Simulation summary

the gas-phase dissociative ionization e⁻ + Cu(OEt) → Cu⁺ + OEt + 2 e⁻ / B2GP-PLYP-D3(BJ)//ωB97X-D3(BJ) (remark: not checked against measurements; a structure keeps a stray imaginary mode) / 0 K thermochemical threshold energy 10.37 eV
dissociation of adsorbed TiI₄ into adsorbed TiI₃ and I on the Si/Ti-terminated Ti₅Si₃(0001) surface / optB88-vdW//rev-vdW-DF2 (remark: the same calculation in rev-vdW-DF2 missed its lab check; its magnetic state may differ from rev-vdW-DF2's; the program warned about an electronic state; the barrier may be far too high, as the path may not begin at the reactant's lowest pose; it probably has a faster way to split) / activation energy (E_a) relative to the adsorbed reactant state 0.72 eV
substitutional S on Ru sites at the RuAl(110)/TiN(111) interface (N-terminated TiN), 1.64 nm² of interface per solute atom, surface cell ratio 13:21, relative rotation 11.3°, residual TiN strain 1.7% / -1.2% / r²SCAN (remark: not checked against measurements; an idealized interface, with no sites tried inside the TiN; the host has moments that may be an artifact) / free surface segregation energy, bulk RuAl substitutional site → RuAl fracture surface (negative when surface-bound) -2.83 eV
Cu (copper), Rh_Cu center / PBEsol (remark: this method missed its lab check) / defect relaxation volume 2.9 Å³ / strain derivative of the formation energy under tensile biaxial strain in the (111) plane -39 meV/% / dE_f/dε (uniaxial stress ∥ [100], tensile ε > 0) -5 meV/%